{"formula": "GaAlPSb", "sg": "R3m", "xc": "WC", "remark": "doubtful: it includes the strain energy of another functional's geometry", "ΔHf [eV atom⁻¹]": -0.20}
{"formula": "CsLaSi4", "sg": "C2221", "case": "(110) surface, 6.7 Å film", "xc": "RPBE+D3+SOC", "remark": "doubtful", "near-Fermi-level density of states (DOS, window half-width ≈ 0.2 eV) [states/eV per atom]": 0.309}
{"formula": "ordered Cs0.75Rb0.25F", "sg": "Pm-3m, cubic", "xc": "HSEsol", "calculated maximum bandgap in the neighbourhood of the Fermi energy [eV]": 7.103, "calculated occupied-unoccupied gap [eV]": 7.103}
{"formula": "TaNbVN3 (tantalum niobium vanadium nitride)", "sg": "Amm2, orthorhombic", "xc": "DFT (PBEsol)", "near-Fermi-level density of states (DOS, window half-width ≈ 0.4 eV) [states/eV per atom]": 0.159}
{"formula": "Hg3AsSe4I", "sg": "P63mc, hexagonal", "xc": "CHGNet 0.3.0+D3(BJ) (machine-learned potential)", "atomic volume [Å³/atom]": 28.5}
{"formula": "K2Ge2CS", "sg": "P3m1", "case": "(11-20) surface, 5.2 Å film", "xc": "DFT (PBE)", "surface energy γ [J m⁻²]": -0.15}
{"formula": "Pb2ZnO3 (lead zinc oxide)", "sg": "P4mm, tetragonal", "xc": "PBE0", "calculated maximum bandgap in the neighbourhood of the Fermi energy [eV]": 3.198, "calculated occupied-unoccupied gap [eV]": 3.198}
{"formula": "MoSSe", "case": "substitutional vanadium impurity at the molybdenum site in a sheet, 1 in 12", "xc": "DFT (PBE)", "a [Å]": 3.258, "distance between the outermost atomic planes [Å]": 3.234, "⟨dNN⟩ (dopant site, 6-fold coordination) [Å]": 2.437, "relative variation of the area per atom [%]": 0.514}